Calculated properties

| crystal | case | functional | remark | solute binding energy relative to a substitutional site in bulk Ir, negative if bound [eV] |
|---|---|---|---|---|
| Co solute atom at the Σ3 (112) symmetric tilt grain boundary about [1-10] in fcc Ir | Ir substitutional site, 0.5 Å off the boundary plane, 1 solute/0.72 nm² | DFT-r2SCAN | this method missed its lab check | 0.13 |